Calculated properties

rocksaline MoMgN2 (under biaxial strain of +2% in the (0001) plane) was studied in HSE12, where its calculated band-gap energy equals 1.01 eV.

Ti2N2O (I4/mmm) was studied in LDA, where its softest optical mode frequency at q = 0 (negative if unstable) equals 201.8 cm^-1.

AuSr2O2Cl (R-3m) was studied in TASK, where its calculated lowest direct bandgap equals 3.847 eV.

Within PBEsol, BaHfSe3 (R-3c) is found to have a formation energy from the elements of -1.62 eV atom⁻¹.

Within PET-MAD-S 1.6 (machine-learned potential), the Ti-Ru-In compound Ti3Ru2In3 (P-62m) is found to have an atomic volume of 17.6 Å³ per atom.

Within HSE06, magnesium platinum boride (Mg2Pt6B) (Fm-3m) is found to have a calculated band-gap energy of 0.00 eV.

Within r²SCAN, ordered Ge0.25Si0.75O2 (Pmmm) is found to have an atomic volume of 8.2 Å³ per atom.

Hf2ZrS2Se4 (C2/m) was studied in rVV10, where its direction-averaged hole mass mh (harmonic mean) equals 0.512 m_0.

tungsten vanadium carbide (WVC2) (R-3m) was studied in rev-vdW-DF2, where its calculated band-gap energy equals 0.00 eV.

Within r²SCAN, Cr2ZrSiC4 (P3m1) (in the TiCr2SiC4 lattice) (remark: without LO-TO splitting) is found to have a maximum zone-center phonon frequency (no LO-TO splitting) of 772 cm^-1.

Hf3S2SeTe3 (R3) (under biaxial strain of -3% in the (0001) plane) was studied in HSE06+D3(BJ), where its atomic volume equals 24.1 Å³ per atom.

ordered Hf0.5Ti0.5Mo (P4/mmm) was studied in OFR2, where its atomic volume equals 16.7 Å³ per atom.

ordered Sn0.25Si0.5Ge0.25 (Cm) was studied in PET-MAD-S 1.6 (machine-learned potential), where its E_mix (ref. Si3Ge and Sn3Ge, both C2/m) equals 65.22 meV atom⁻¹.

Within SevenNet-l3i5 (machine-learned potential), GaAl2In2N4As (Imm2) is found to have a bulk modulus of 113 GPa.

Within r²SCAN, indium gallium aluminum oxide (InGaAl2O6) (R-3) is found to have a softest optical mode frequency at q = 0 (negative if unstable) of 124.4 cm^-1, a mean κ_lat (T = 300 K) of 9.354 W/(m·K), a phonon thermal conductivity κph in the plane normal to c at 300 K of 10.29 W/(m·K), a lattice contribution to the c-axis thermal conductivity at 300 K of 7.488 W/(m·K) and an isotopically pure lattice thermal conductivity κ_pure at 300 K, averaged over x, y and z of 9.372 W/(m·K).

MgCdMn4Te6 (P3m1) was studied in r²SCAN (remark: not the ground state), where its formation energy from the elements equals -0.64 eV atom⁻¹.